reconstructed amorphous SiO2 with OH, plus 2.8 HF per nm², recoil ejection of SiF2 from the surface, kick along the outward normal to the group SiF2 as a whole, which has 2 Si-O bonds to the surface and whose Si lies 3.09 Å below the highest atom, 1.45 nm² cell at 0 K by r²SCAN (remark: a learned potential made the glass) => mean Si–O anchoring bond length, pre-kick 1.60 Å, mean r(Si-F) in the group before the kick 1.58 Å, sum of Bader charges over the group's atoms prior to recoil 1.57 e, q_Bader of the kicked Si (before the kick) 3.25 e, mean Bader charge ⟨q_O⟩ of its bonding partners before the recoil -1.62 e
β-Si3N4(0001) functionalized with 6.0 NH2 and 6.0 NH per square nanometer, reaction N-H* + N-Zr(C5H5)(NMe2)2* → (N)2Zr(C5H5)(NMe2)* + HNMe2 (later ligand exchange; following N-H* + ZrCp(NMe2)3 → N-Zr(C5H5)(NMe2)2* + HNMe2; the grafted Zr is bonded to one NH of the surface), 1.50 nm² cell by r2SCAN+rVV10 (remark: may be largely strain) => zero-point contribution to the reaction energy, products at infinite separation -0.03 eV
clean GaN(10-10), ordered monolayer of the carboxylic acid C3H6O2 (R-COOH → RCOO* + H*, R = ethyl, H* on a surface anion) by BEEF-vdW on rev-vdW-DF2 geometries (remark: this kind of calculation missed its lab check) => grafting density giving the lowest per-molecule energy (of 2.43, 3.04 and 4.06) 3.04 molecules/nm²
thallium-doped R3m InGaZnO4 with a dopant concentration of 1.4×10²¹ cm⁻³ (11.1% of the zinc sites), crystal with Ga and Zn in separate layers, periodic array of neutral dopants, at the undoped r2SCAN lattice, no spin-orbit coupling by r²SCAN (remark: not checked against measurements) => EF − EC (undoped host with the same number of electrons in jellium) 1.344 eV
amorphous ternary oxide containing gallium and zinc in a mole ratio of 5 to 1, O atom (bonded to 3 Ga; to 3 Ga and 1 Zn without the defect; 2.03 Å from the defect) at an O vacancy (charge 0; the missing O was bonded to 3 Ga; nearest metals Ga at 1.5 Å, Ga at 1.7 Å, Ga at 2.4 Å, Ga at 3.1 Å and Ga at 3.4 Å) by r²SCAN (remark: not checked against measurements; a learned potential made the glass; with the core hole its sign may differ) => initial-state O 1s binding energy relative to the average for oxygen in the defect-free film -0.08 eV, initial-state oxygen 1s core-electron binding energy minus that of the same atom without the defect 0.04 eV
a-InGaZnO (In:Ga:Zn = 3:2:1), O atom (bonded to 1 In, 1 Ga and 1 Zn; 3.43 Å from the defect) at an O vacancy (charge 0; the missing O was bonded to 1 In and 2 Ga; nearest metals Ga at 1.5 Å, Ga at 1.7 Å, In at 2.7 Å, Ga at 3.3 Å and Zn at 3.6 Å) by r²SCAN (remark: not checked against measurements; a learned potential made the glass; with the core hole its sign may differ) => initial-state O 1s binding energy relative to the average for oxygen in the defect-free film 0.29 eV, initial-state oxygen 1s core-electron binding energy minus that of the same atom without the defect -0.10 eV
SiH4 adsorbed on Si-terminated Mo3Si(110) precovered with 6.7 I per nm², 1.35 nm² cell by rev-vdW-DF2 (remark: this method missed its lab check on clean surfaces; an adsorbed state may be short-lived; it binds differently on the clean surface) => adsorption energy difference from the bare surface (positive if weaker) 1.21 eV
Si, Be at a substitutional site, charge -1, spin 1/2, about Cs symmetry, nucleus: Si with 1 Be at 2.33 Å and 3 Si at 2.35 to 2.36 Å, with the most spin by DD-PBE0 on HSE06 geometries (remark: probably depends on the cell's size) => Voronoi spin population of the atom 0.142 electrons
amorphous In-Zn oxide (In:Zn = 1:2), Zn atom (bonded to 4 O; 3.43 Å from the defect) at interstitial H (charge -1; as a hydroxyl; nearest metals Zn at 2.5 Å, Zn at 2.7 Å, In at 2.8 Å, Zn at 2.8 Å and In at 3.1 Å) by LAK on r2SCAN geometries (remark: such values missed their lab check; a learned potential made the glass; it may ionize in a larger cell; metals trap two of the electrons, and in HSE06 such forms are almost never as stable as charge +1; includes a lasting rearrangement of the glass) => QCC C_Q for Zn-67 21.8 MHz
Ir [Fm-3m], triangular 6-atom Ir islands on the (111) surface, unreconstructed, one layer high on the crystal's own sites, 6×6 cell, one bounded by A steps (square microfacets) and one by B steps (triangular microfacets) by PBEsol (remark: not checked against measurements; includes the corners and the periodic images) => energy difference between A-step and B-step islands (EA − E_B) 487 meV, [E(A-step island) − E(B-step island)]/(perimeter in atomic spacings) 46.8 meV
monoclinic HfO2 [P2_1/c], defect pair of a S substitutional on O and a C substitutional on O, charge +1, spin 1/2, on the O site with 3 Hf at a mean 2.08 Å and the O site with 3 Hf at a mean 2.08 Å, about C1 symmetry, nucleus: O with 3 Hf at 2.04 to 2.27 Å, 2.71 Å from the atom with the most spin by r2SCAN on HSE06 geometries => nuclear quadrupole coupling constant of ¹⁷O 0.79 MHz, Voronoi spin population of the atom 0.036 electrons
amorphous HfO2 on amorphous In2O3, Hf atom (bonded to 6 O at 2.03 to 2.36 Å; 3.1 Å from the defect's centre; 0.5 Å into the amorphous HfO2 from the interface) at an O vacancy with added N (charge +4; spin moment 1 μB; 0.3 Å into the amorphous In2O3 from the interface) in a stack by HSE06 (remark: one small model of the interface; includes a wider rearrangement of the stack; atoms move off their sites) => net charge on Hf from ground-state IAO population analysis 1.65 e
F-covered monoclinic ZrO2(-111), 18.0 F atoms/nm², reaction Zr(C2H5)3* + F* + Zn(C2H5)2(g) → Zr(C2H5)4* + ZnF(C2H5)(g) at a top Zr atom (originally bonded to 6 F; already out on the surface, 6.4 Å from its lattice site), in a rebuilt form of the surface, 1.33 nm² cell by ωB97M-V//r2SCAN+rVV10 (remark: not checked against measurements; includes a rearrangement of the surface; the surface has many rebuilt forms, and lower ones may exist; the surface is metastable, as it has a lower form) => ΔE_rxn for the ligand-uptake step 1.94 eV
amorphous InGaZnO4 network, reaction In-O + H2S → In-SH + H-O of one molecule with one In-O bond, at one 2.23 Å bond picked for a low transition state, with the attacked In bonded to 6 O, and the leaving O to 1 Ga, 2 Zn and 1 In at angles of 95°, 123° and 126° to the bond by r2SCAN+rVV10 (remark: a learned potential made the glass) => calculated gamma-point energy gap of the simulation cell before exposure to the molecule 1.49 eV
amorphous ternary oxide containing gallium and zinc in a mole ratio of 1 to 2, O atom (bonded to 1 Ga and 3 Zn at 1.86 to 2.05 Å), defect-free, quenched sample 6 by LAK on r2SCAN geometries (remark: such values missed their lab check; a learned potential made the glass) => electric quadrupole coupling constant C_Q of the O-17 nucleus -2.99 MHz
4H-SiC, defect pair of a B substitutional on Si and a B substitutional on C, 4H polytype, charge 0, Cs symmetry by RPBE at r2SCAN's lattice => average interatomic distance between the defect's B nearest to C and its 3 neighbouring C atoms 1.640 Å, average interatomic distance between the defect's B nearest to Si and its 3 neighbouring Si atoms 1.930 Å